SnSi5Ge6 [Pmm2], neutral Sn self-interstitial, 24-atom cell; PBEsol; calculated gap between filled and empty levels: 0.000 eV